Computed values

At the PBEsol on HSE06 geometries level, Ni in an interstitial position (Ni(i)) in α-Al2O3 (charge +1, spin 1/2, about Ci symmetry, nucleus: Ni with 6 O at 2.01 to 2.13 Å and 2 Al at 2.18 Å, part of the defect and with the most spin) (remark: transition-metal guests' couplings missed their lab check; the orbital term is left out, and may be large) shows an axial ⁶¹Ni hyperfine coupling b (A∥ = a + 2b) of 85.1 MHz.